Crystal & Symmetry & Method & Formation energy from the elements [eV atom⁻¹] \\
\hline
AlNbTiC & P-3m1, trigonal & PET-MAD-S 1.6 (machine-learned potential) & -0.72 \\
TaRbO3 & R-3, rhombohedral & DFT-r2SCAN & -2.85 \\
ZnCd2MgTe4 & Cm, monoclinic & DFT (LDA) & -0.37 \\
SnAgAu2 & Pm, monoclinic & DFT-PBEsol & -0.07 \\